DFT results

We ran ωB97X-D3(BJ) on the transition structure for formation of AlHF₂ and SiH₃SiH₂F via gas-phase ligand exchange of AlF₃ with Si₂H₆ (singlet pathway) and found that its magnitude of the imaginary frequency is 270 cm-1, its Al-Si distance (additional bond between the two reactants) is 2.74 Å, its Al-Si Mayer bond order (additional bond between the two reactants) is 0.18 and its total Hirshfeld charge on the first reactant's atoms is -0.11 e.
We ran ωB97X-D3(BJ) on the transition state for the gas-phase protolysis reaction Ni(CH₂CHCH₂)₂ + HCOOH → Ni(CH₂CHCH₂)(HCOO) + CH₃CHCH₂ (singlet pathway) and found that its magnitude of the imaginary frequency is 1235 cm-1, its Ni-H distance (additional bond between the two reactants) is 1.90 Å, its Ni-H Mayer bond order (additional bond between the two reactants) is 0.16 and its total Hirshfeld charge on the first reactant's atoms is 0.20 e.
When the transition state of the gas-phase silylation Cu(hfac)(vtms) + SiH4 → Cu(SiH3)(vtms) + Hhfac (singlet path; Hhfac: hexafluoroacetylacetone (enol), hfac: hexafluoroacetylacetonate, vtms: vinyltrimethylsilane, SiC5H12) is calculated with ωB97X-D3(BJ), the magnitude of the imaginary frequency is 1217 cm-1, the Cu-H distance (additional bond between the two reactants) is 1.82 Å, the Cu-H Mayer bond order (additional bond between the two reactants) is 0.18 and the total Hirshfeld charge on the first reactant's atoms is 0.16 e.
When the transition state of the gas-phase abstraction RuCl4 + H → RuCl3 + HCl (doublet path) is calculated with ωB97X-D3(BJ), the magnitude of the imaginary frequency is 274 cm-1, the Ru-H distance (additional bond between the two reactants) is 1.56 Å, the Ru-H Mayer bond order (additional bond between the two reactants) is 0.78, the total Hirshfeld charge on the first reactant's atoms is -0.05 e and the net spin population on the first reactant's atoms is 1.02.
We ran ωB97X-D3(BJ) on the transition state for the gas-phase protolysis reaction SiH₂Cl₂ + CH₃OH → SiHCl₂OCH₃ + H₂ (singlet pathway) and found that its magnitude of the imaginary frequency is 1307 cm-1, its Si-H distance (additional bond between the two reactants) is 1.88 Å, its Si-H Mayer bond order (additional bond between the two reactants) is 0.18 and its total Hirshfeld charge on the first reactant's atoms is -0.17 e.
When the transition state of the gas-phase protolysis Mo(CH2CHCH2)Cp(CO)2 + HCOOH → Mo(CH2CHCH2)(HCOO)(CO)2 + CpH (singlet pathway) is calculated with ωB97X-D3(BJ), the magnitude of the imaginary frequency is 1228 cm-1 and the total Hirshfeld charge on the first reactant's atoms is -0.01 e.
We ran ωB97X-D3(BJ) on the transition state for the gas-phase protolysis reaction MoO₂Cl₂ + HI → MoO₂ClI + HCl (singlet pathway) and found that its magnitude of the imaginary frequency is 618 cm-1 and its total Hirshfeld charge on the first reactant's atoms is -0.11 e.
We ran ωB97X-D3(BJ) on the transition state of the gas-phase reaction CoCp2 + SiH(NH2)3 → CoHCp + Si(NH2)3(cyclo[CHCHCHCHCH]) (doublet path; second reactant: a molecular model of a hydride on nitride; surface modeled: silicon nitride) (remark: another of the model's groups binds in the highest saddle, which may lie too low) and found that its magnitude of the imaginary frequency is 185 cm-1, its Co-N distance (additional bond between the two reactants) is 1.98 Å, its Co-N Mayer bond order (additional bond between the two reactants) is 0.58, its Co-Si distance (additional bond between the two reactants) is 2.52 Å, its Co-Si Mayer bond order (additional bond between the two reactants) is 0.27 and its C-Si distance (additional bond between the two reactants) is 2.78 Å.
We ran ωB97X-D3(BJ) on the abstraction TS for MoBr₄(g) + CH₃(g) → MoBr₃(g) + CH₃Br(g) (quartet path) and found that its magnitude of the imaginary frequency is 380 cm-1, its Mo-C distance (additional bond between the two reactants) is 4.83 Å, its Mo-C Mayer bond order (additional bond between the two reactants) is 0.13, its total Hirshfeld charge on the first reactant's atoms is -0.10 e and its net spin population on the first reactant's atoms is 2.39.
When the transition state of the gas-phase protolysis RhCl(CO)2 + H2O2 → Rh(OOH)(CO)2 + HCl (singlet path) is calculated with ωB97X-D3(BJ), the magnitude of the imaginary frequency is 74 cm-1 and the total Hirshfeld charge on the first reactant's atoms is 0.11 e.
We ran ωB97X-D3(BJ) on the transition state of the gas-phase silylation Si(CH3)4 + Si2H6 → CH3Si(CH3)2SiH3 + SiH3CH3 (singlet path) and found that its magnitude of the imaginary frequency is 378 cm-1, its Si-Si distance (additional bond between the two reactants) is 2.67 Å, its Si-Si Mayer bond order (additional bond between the two reactants) is 0.34 and its total Hirshfeld charge on the first reactant's atoms is 0.21 e.
When the transition state of the gas-phase oxygen transfer Ni(CO)3 + N2O → NiO(CO)3 + N2 (along the triplet reaction coordinate) is calculated with ωB97X-D3(BJ), the magnitude of the imaginary frequency is 57 cm-1, the Ni-N distance (shorter additional bond between the two reactants) is 2.22 Å, the Ni-N Mayer bond order (shorter additional bond between the two reactants) is 0.35, the Ni-N distance (longer additional bond between the two reactants) is 2.27 Å, the Ni-N Mayer bond order (longer additional bond between the two reactants) is 0.24 and the total Hirshfeld charge on the first reactant's atoms is 0.42 e.
When the transition state of the gas-phase silylation Ru(EtCp)(dmpd) + SiH4 → Ru(EtCp)(SiH3) + Hdmpd (singlet path; Hdmpd: 2,4-dimethyl-1,3-pentadiene, dmpd: 2,4-dimethylpentadienyl) is calculated with ωB97X-D3(BJ), the magnitude of the imaginary frequency is 702 cm-1, the Ru-H distance (additional bond between the two reactants) is 1.61 Å, the Ru-H Mayer bond order (additional bond between the two reactants) is 0.53, the C-Si distance (additional bond between the two reactants) is 3.02 Å, the C-Si Mayer bond order (additional bond between the two reactants) is 0.14 and the total Hirshfeld charge on the first reactant's atoms is 0.20 e.
We ran ωB97X-D3(BJ) on the transition state of the gas-phase reaction CoCp(CO)2 + C6H5OH → Co(OC6H5)(CO)2 + CpH (singlet path; second reactant: a molecular model of a phenolic hydroxyl; surface modeled: an oxidised carbon mask, or a resist) and found that its magnitude of the imaginary frequency is 963 cm-1 and its total Hirshfeld charge on the first reactant's atoms is 0.07 e.
We ran ωB97X-D3(BJ) on the transition state of the gas-phase ligand exchange WH2Cp2 + AlCl3 → WH2CpCl + AlCpCl2 (step 1 of 2 on the singlet surface) and found that its magnitude of the imaginary frequency is 190 cm-1 and its total Hirshfeld charge on the first reactant's atoms is 0.38 e.
We ran ωB97X-D3(BJ) on the activated complex in the gas-phase addition reaction between MoO₂Br₂ and BH₃ that gives MoH(O)(BH₂O)Br₂ (step 2 of 2 on the singlet surface) and found that its magnitude of the imaginary frequency is 182 cm-1 and its total Hirshfeld charge on the first reactant's atoms is -0.05 e.
We ran ωB97X-D3(BJ) on the transition state of the gas-phase oxidative addition WCp2 + NH3 → WH(NH2)Cp2 (triplet path) and found that its magnitude of the imaginary frequency is 1404 cm-1, its total Hirshfeld charge on the first reactant's atoms is -0.01 e and its net spin population on the first reactant's atoms is 1.69.
When the transition structure for formation of ScBr₂Cl and SiH₂BrCl via gas-phase ligand exchange of ScBr₃ with SiH₂Cl₂ (singlet pathway) is calculated with ωB97X-D3(BJ), the magnitude of the imaginary frequency is 163 cm-1 and the total Hirshfeld charge on the first reactant's atoms is -0.06 e.
When the transition-state structure for vapor-phase formation of MoO(OSiH₂OSiH₂OSiH₂Cl)Cl₃ from MoOCl₄ and cyclo-(OSiH₂OSiH₂OSiH₂) (singlet path; second reactant: a molecular model of a siloxane ring of three Si; surface modeled: silica) is calculated with ωB97X-D3(BJ), the magnitude of the imaginary frequency is 154 cm-1 and the total Hirshfeld charge on the first reactant's atoms is 0.09 e.
When the transition state of the gas-phase oxidative addition MoCp2 + Si2H6 → Mo(SiH3)2Cp2 (along the triplet reaction coordinate) is calculated with ωB97X-D3(BJ), the magnitude of the imaginary frequency is 123 cm-1, the total Hirshfeld charge on the first reactant's atoms is 0.25 e and the net spin population on the first reactant's atoms is 1.66.
When the transition structure for formation of TiCl₄ and SiH₂ClCH₃ via gas-phase ligand exchange of Ti(CH₃)Cl₃ with SiH₂Cl₂ (singlet pathway) is calculated with ωB97X-D3(BJ), the magnitude of the imaginary frequency is 155 cm-1, the Ti-Si distance (additional bond between the two reactants) is 2.63 Å, the Ti-Si Mayer bond order (additional bond between the two reactants) is 0.37, the Ti-H distance (additional bond between the two reactants) is 2.00 Å, the Ti-H Mayer bond order (additional bond between the two reactants) is 0.26 and the total Hirshfeld charge on the first reactant's atoms is -0.03 e.
When the transition state of the gas-phase reaction Ru(C2H5)Cp(CO) + cyclo[NHSiH2NHSiH2] → RuH(cyclo[NSiH2NHSiH2])(C2H5)Cp(CO) (singlet path; second reactant: a molecular model of a silazane ring of two Si; surface modeled: silicon nitride) is calculated with ωB97X-D3(BJ), the magnitude of the imaginary frequency is 890 cm-1 and the total Hirshfeld charge on the first reactant's atoms is 0.27 e.
When the abstraction transition state of TiCl₄(g) + H(g) → TiCl₃(g) + HCl(g) (reaction path with 2S+1 = 2) is calculated with ωB97X-D3(BJ), the magnitude of the imaginary frequency is 1604 cm-1, the Ti-H distance (additional bond between the two reactants) is 3.32 Å, the Ti-H Mayer bond order (additional bond between the two reactants) is 0.14, the total Hirshfeld charge on the first reactant's atoms is -0.03 e and the net spin population on the first reactant's atoms is 0.39.
We ran ωB97X-D3(BJ) on the activated complex in the gas-phase addition reaction between MoOCl₄ and H₂ that gives MoH(OH)Cl₄ (singlet pathway) and found that its magnitude of the imaginary frequency is 1830 cm-1, its Mo-H distance (additional bond between the two reactants) is 1.83 Å, its Mo-H Mayer bond order (additional bond between the two reactants) is 0.27 and its total Hirshfeld charge on the first reactant's atoms is -0.14 e.
When TS(Ti(CH₃)Cl₃ + SiH₄ → Ti(SiH₃)Cl₃ + CH₄, gas-phase silylation) (singlet pathway) is calculated with ωB97X-D3(BJ), the magnitude of the imaginary frequency is 1030 cm-1, the Ti-H distance (additional bond between the two reactants) is 1.76 Å, the Ti-H Mayer bond order (additional bond between the two reactants) is 0.31 and the total Hirshfeld charge on the first reactant's atoms is -0.04 e.
We ran ωB97X-D3(BJ) on the transition structure for formation of RuClF₄ and SiH₂ClF via gas-phase ligand exchange of RuF₅ with SiH₂Cl₂ (quartet path) and found that its magnitude of the imaginary frequency is 172 cm-1, its total Hirshfeld charge on the first reactant's atoms is -0.08 e and its net spin population on the first reactant's atoms is 2.94.
When the activated complex in the gas-phase addition reaction between MoO₂Cl₂ and N₂H₄ that gives MoO(NH₂NH)(OH)Cl₂ (singlet pathway) is calculated with ωB97X-D3(BJ), the magnitude of the imaginary frequency is 1505 cm-1 and the total Hirshfeld charge on the first reactant's atoms is -0.20 e.
When the transition state for MoCl₅ + SiF(OH)(OSiH₃)₂ → Mo(OSiF(OSiH₃)₂)Cl₄ + HCl in the gas phase (doublet path; second reactant: a molecular model of a silanol beside a fluoride; surface modeled: silica) is calculated with ωB97X-D3(BJ), the magnitude of the imaginary frequency is 953 cm-1, the total Hirshfeld charge on the first reactant's atoms is 0.11 e and the net spin population on the first reactant's atoms is 0.99.
We ran ωB97X-D3(BJ) on the transition state of the gas-phase reaction Hf(CH3O)(MeCp)2(CH3) + SiH3NHSiH3 → Hf(N(SiH3)2)(MeCp)2(CH3) + CH3OH (singlet path; second reactant: a molecular model of an imide bridge; surface modeled: silicon nitride) and found that its magnitude of the imaginary frequency is 836 cm-1 and its total Hirshfeld charge on the first reactant's atoms is 0.13 e.
When the abstraction transition state of RhH(CO)₄(g) + H(g) → Rh(CO)₄(g) + H₂(g) (reaction path with 2S+1 = 2) is calculated with ωB97X-D3(BJ), the magnitude of the imaginary frequency is 403 cm-1, the total Hirshfeld charge on the first reactant's atoms is -0.02 e and the net spin population on the first reactant's atoms is 0.14.
We ran ωB97X-D3(BJ) on the transition state of the gas-phase reaction MoCl5 + C6H5OH → Mo(OC6H5)Cl4 + HCl (doublet path; second reactant: a molecular model of a phenolic hydroxyl; surface modeled: an oxidised carbon mask, or a resist) and found that its magnitude of the imaginary frequency is 839 cm-1, its total Hirshfeld charge on the first reactant's atoms is -0.04 e and its net spin population on the first reactant's atoms is 1.01.
We ran ωB97X-D3(BJ) on the transition state of the gas-phase ligand exchange Rh(CH2CHCH2)3 + AlCl3 → Rh(CH2CHCH2)2Cl + Al(CH2CHCH2)Cl2 (singlet path, step 1 of 2) and found that its magnitude of the imaginary frequency is 53 cm-1 and its total Hirshfeld charge on the first reactant's atoms is 0.44 e.